DFT results

Nb6Ru7 in R-3m, (10-11) surface, 8.7 Å film
functional: HSE06
calculated bandgap: 0.00 eV

S2 Se4 Sn2 Zr1 in C2/m, No. 12, sheet, 2L
functional: HISS
calculated bandgap: 1.30 eV